GGA-PBEsol predicts that helium interstitial migration in α-quartz silicon(IV) oxide (path: the lowest for long-range travel along one line, charge 0) (remark: an unconfirmed saddle; not checked against measurements) has a migration barrier of 0.21 eV, a migration volume (positive if pressure raises the barrier) of 0.8 Å³, a slope of the migration barrier with tensile biaxial strain in the (001) plane of -13 meV/%, a slope of the migration barrier with tensile strain under uniaxial stress along [100] (minimum over orientations) of -27 meV/% and a slope of the migration barrier with tensile strain under uniaxial stress along [100] (maximum over orientations) of 7 meV/%.
r²SCAN on HSE06 geometries gives Pt on Si's site next to interstitial H in diamond cubic Si [Fd-3m] (charge 0, spin 1/2, about Cs symmetry, nucleus: Pt with 1 H at 1.62 Å and 4 Si at 2.37 to 2.38 Å, part of the defect and with the most spin) (remark: transition-metal guests' couplings missed their lab check; the orbital term is left out, and may be large; in a test radical the isotropic part was over 25% off the all-electron value) an axial ¹⁹⁵Pt hyperfine coupling b (A∥ = a + 2b) of 246 MHz.
HSE06 (relaxed in HSE06) + transition-state theory with r²SCAN prefactors gives oxygen vacancy (V_O) in amorphous indium gallium zinc oxide with In:Ga:Zn = 3:1:1 (168-atom model no. 1) (remark: a learned potential made the glass; not checked against measurements) a log10 of the defect's diffusivity in cm²/s (charge +2, at 100 °C) of -19.5, a log10 of the defect's diffusivity in cm²/s (charge +2, at 200 °C) of -15.5, a log10 of the defect's diffusivity in cm²/s (charge +2, at 300 °C) of -12.9 and a log10 of the defect's diffusivity in cm²/s (charge +2, at 400 °C) of -11.1.
r²SCAN+rVV10 gives a free-standing (112) film of 12 cation layers cut from tetragonal (P42/nmc) ZrO2 (indexed on a 3.6 × 3.6 × 5.2 Å cell, bare) (remark: not checked against measurements) a mean cation Bader charge in cation layer 1 (counted from the surface, mean of both faces) of 2.60 e, a mean cation Bader charge in cation layer 2 (counted from the surface, mean of both faces) of 2.66 e, a mean cation Bader charge in cation layer 3 (counted from the surface, mean of both faces) of 2.69 e, a mean cation Bader charge in cation layer 4 (counted from the surface, mean of both faces) of 2.68 e, a mean cation Bader charge in cation layer 5 (counted from the surface, mean of both faces) of 2.69 e and a mean cation Bader charge in cation layer 6 (counted from the surface, mean of both faces) of 2.69 e.
binary-encounter-Bethe (BEB) theory on Hartree-Fock orbitals with an ωB97M-V threshold predicts that gaseous AlMeCl2 (name: dichloro(methyl)aluminium) (remark: not checked against measurements) has a total electron-impact ionization cross section at 12 eV of 0.0880 Å², a total electron-impact ionization cross section at 15 eV of 1.21 Å², a total electron-impact ionization cross section at 20 eV of 4.21 Å², a total electron-impact ionization cross section at 30 eV of 8.11 Å², a total electron-impact ionization cross section at 50 eV of 11.1 Å² and a total electron-impact ionization cross section at 70 eV of 11.6 Å².
ωB97X-D3(BJ) gives gaseous InCl2(NC4H8)⁺ (doublet, cation of: dichloro(pyrrolidino)indium) (remark: the ion is at best metastable) a In-Cl distance (center to ligand) of 2.247 Å, a In-N distance of 2.156 Å, a Cl-In-Cl angle of 143 degrees and a Cl-In-N angle of 108 degrees.
r²SCAN+rVV10 gives wurtzite AlN with Zr on 6.25% of the cation sites and compensating vacancies on 2.08% of the cation sites ((0001) film at +1% biaxial strain, one quasi-random Al44Zr3N48 cell) a mean Bader charge of Al of 2.50 e, a mean Bader charge of Zr of 2.32 e and a mean Bader charge of N of -2.43 e.
a collision-limit estimate on ωB97M(2)//PBE0-D3(BJ) gives the gas-phase reaction Sn(OSiMe3)4 → Sn(OSiMe3)3 + OSiMe3 (remark: not checked against measurements) a log10 of an upper bound on the high-pressure rate constant in s⁻¹ (200 °C) of -24.8, a log10 of an upper bound on the high-pressure rate constant in s⁻¹ (300 °C) of -16.9 and a log10 of an upper bound on the high-pressure rate constant in s⁻¹ (400 °C) of -11.4.